Calculated properties

| crystal | space group | system | method | result | measured |
|---|---|---|---|---|---|
| orthorhombic LaAu | Cmcm | - | phonons alone in r2SCAN, at 300 K | electronic mean free path ℓ at room temperature calculated with r²SCAN 7.5 nm | - |
| CuPt-ordered GaSb<sub>0.5</sub>As<sub>0.5</sub> | - | - | r2SCAN meta-GGA | density 5.41 g/cc; E<sub>coh</sub> 3.08 eV atom⁻¹; DOS at E<sub>F</sub> 0.007 per eV per atom | - |
| tetragonal LaCdAsO | P4/nmm | - | r2SCAN meta-GGA | average volume per atom 20.8 Å3/atom | - |
| cubic YRh<sub>2</sub>In | Fm-3m | - | r2SCAN meta-GGA | density 9.47 g/cc; decomposition energy (negative if stable) -44 meV per atom; E<sub>coh</sub> 5.16 eV atom⁻¹; DOS at E<sub>F</sub> 0.25 per eV per atom | - |
| Li3FeMoO5 | P-1, No. 2 | - | harmonic phonons (r2SCAN+U, with PBEsol+U's Born charges) | softest zone-centre optic mode frequency (r²SCAN+U, negative when imaginary) 139 cm⁻¹; ω<sub>max</sub>(Γ) (r2SCAN+U, no LO-TO splitting) 653 cm⁻¹; minimum phonon frequency over cell-doubling q-points calculated with r2SCAN+U (negative values indicate imaginary modes) 76 cm⁻¹; r2SCAN+U most negative phonon frequency (0 if no imaginary modes) 0 cm⁻¹; maximum phonon frequency (r2SCAN+U) 695 cm⁻¹; centroid of the r2SCAN+U phonon DOS 356 cm⁻¹ | - |
| α-As2Te3 | C2/m | - | r2SCAN meta-GGA | DOS effective mass of electrons m<sub>de</sub> 0.55 mₑ; smallest principal electron effective mass from r2SCAN 0.07 mₑ; effective mass m* of electrons along the axis of largest mass from the r²SCAN meta-GGA 1.22 mₑ; CB to CB+1 separation ΔE at the CBM k-point 0.57 eV; hole DOS mass 0.59 mₑ; m<sub>h</sub>* along the lightest direction 0.13 mₑ | electron mass = 0.36 m_e (300 K), hole mass = 0.5 m_e |
| Zr2AlO | P63/mmc | - | r2SCAN meta-GGA | average volume per atom 16.0 Å3/atom | - |
| NbPdSi | Pnma | - | DFT (PBE) | average volume per atom 15.3 Å3/atom | - |
| trigonal K<sub>2</sub>BH<sub>4</sub> | P3m1 | - | r2SCAN+rVV10 | width of the transparency window above the lowest plasmon 4.83 eV; photon-energy span of the hyperbolic band 1.63 eV; chroma √(a*² + b*²) 35; perceptual lightness L* 59; colour coordinate a* 10; yellowness (b*) 34 | - |
| Pd2SCl2 | I41/amd | - | derived from G0W0@r2SCAN | computed absolute difference between the G0W0 band gap and 1.7 eV 0.23 eV | - |
| rhombohedral KScSeS | R-3m | - | r2SCAN+rVV10 | electron large-polaron effective mass 1.041 mₑ; electron Fröhlich coupling constant α 1.75; Fröhlich polaron binding energy for electrons 67.4 meV; Fröhlich coupling constant for holes 1.60; Fröhlich polaron binding energy for holes 60.7 meV; average LO phonon energy 38 meV | - |
| Ta2MoH2 | C2/m | - | r2SCAN meta-GGA | formation energy -0.15 eV atom⁻¹ | - |
| cubic KAg | Fm-3m | - | HSE06 hybrid DFT | magnetic moment per atom 0.00 μB/atom | - |
| M-YTaO<sub>4</sub> | - | - | the Bethe-Salpeter equation (on r2SCAN's bands) | E<sub>b</sub>^BSE (lowest singlet exciton) 1.054 eV; energy of the lowest singlet exciton relative to the lowest triplet 127.2 meV | - |
| orthorhombic Lu<sub>2</sub>OsCF<sub>2</sub> | Immm | - | r2SCAN+rVV10 | width of the transparency window above the lowest plasmon 0.00 eV; photon-energy span of the hyperbolic band 1.38 eV; chroma √(a*² + b*²) 5; perceptual lightness L* 67; colour coordinate a* -5; yellowness (b*) 0.00 | - |
| Zn2ScGaO5 | R3m | - | HSE06 hybrid DFT | average volume per atom 11.4 Å3/atom | - |
| monoclinic Ba<sub>2</sub>TiO<sub>4</sub> | C2/m | - | r2SCAN meta-GGA | magnetic moment per atom 0.00 μB/atom | - |
| SrAu2 | P6/mmm | - | r2SCAN+rVV10 | smallest principal value of ħω_p 4.19 eV; solar absorptance of a flat surface 44 %; Q<sub>LSP</sub> (−ε′/ε″) at 633 nm 0.28; power reflection coefficient at 633 nm 44 %; visible light transmittance of a film 10 nm thick 43 %; polarization contrast in reflectance at 633 nm 51 points | - |
| trigonal SnP | P-3m1 | no spin | r2SCAN meta-GGA | average volume per atom 27.1 Å3/atom | - |
| tetragonal Hg<sub>3</sub>CdSe | P4/nmm | - | r2SCAN+rVV10 | smallest principal value of ħω_p 2.22 eV; solar absorptance of a flat surface 53 %; Q<sub>LSP</sub> (−ε′/ε″) at 633 nm 0.00; power reflection coefficient at 633 nm 34 % | - |
| rhombohedral Ge<sub>2</sub>TeI<sub>2</sub> | R-3m | - | HSE06 hybrid DFT | computed energy band gap 1.66 eV | - |
| trigonal KBaHg<sub>2</sub>Sn<sub>2</sub> | P-3m1 | - | r2SCAN meta-GGA | formation energy -0.44 eV atom⁻¹ | - |
| hexagonal NaHg<sub>2</sub>O<sub>2</sub>I | P6<sub>2</sub>22 | - | HSE06 hybrid DFT | computed minimum direct band gap 2.75 eV | - |
| tetragonal LaOs<sub>2</sub>Ge<sub>2</sub> | I4/mmm | - | PBEsol with the coupling to phonons | electronic heat capacity coefficient γ<sub>el</sub> 8.62 mJ/(mol K²) | - |
| rhombohedral NaBiTi<sub>2</sub>O<sub>6</sub> | R-3 | - | r2SCAN meta-GGA | density 6.16 g/cc; decomposition energy (negative if stable) 25 meV per atom; E<sub>coh</sub> 5.61 eV atom⁻¹ | Na0.5Bi0.5TiO3 (alloy, rhombohedral perovskite, R3c): density = 6.01 g/cm³ (ceramic, X-ray density, powder XRD Rietveld) |
| rhombohedral CsGeI<sub>3</sub> | - | - | r2SCAN+rVV10 with independent particles and r2SCAN+rVV10's gap | high-frequency dielectric constant ε<sub>∞</sub> in the independent-particle approximation 7.30; polarization anisotropy of the absorption onset 0.27 eV | - |
| trigonal Ge<sub>5</sub>H<sub>2</sub>I<sub>2</sub> | P-3m1 | - | r2SCAN+D4 | formation energy -0.04 eV atom⁻¹ | - |
| orthorhombic K<sub>2</sub>AgNbO<sub>4</sub> | Amm2 | - | r2SCAN meta-GGA | density 4.22 g/cc; E<sub>coh</sub> 4.82 eV atom⁻¹ | - |
| tetragonal CuSiBO<sub>4</sub> | I-4 | - | r2SCAN meta-GGA | DOS effective mass of electrons m<sub>de</sub> 0.50 mₑ; smallest principal value of the conduction-band effective mass tensor 0.49 mₑ; effective electron mass m<sub>n</sub>* in the direction of largest mass 0.54 mₑ; CB to CB+1 separation ΔE at the CBM k-point 3.24 eV; hole DOS mass 22.43 mₑ; m<sub>h</sub>* along the lightest direction 11.50 mₑ | - |
| tetragonal NaLi<sub>2</sub>Pd<sub>4</sub>H | I4mm | - | r2SCAN meta-GGA | density 7.26 g/cc; E<sub>coh</sub> 3.11 eV atom⁻¹; DOS at E<sub>F</sub> 0.337 per eV per atom | - |
| tetragonal Pt<sub>2</sub>Cu<sub>2</sub>BeSi | P4/mmm | - | r2SCAN meta-GGA | magnetic moment per atom 0.00 μB/atom | - |
| trigonal Ti<sub>4</sub>In<sub>2</sub>ON | P-3m1 | - | DFT (PBEsol) | electron-phonon resistivity at 300 K 67.9 μΩ·cm | - |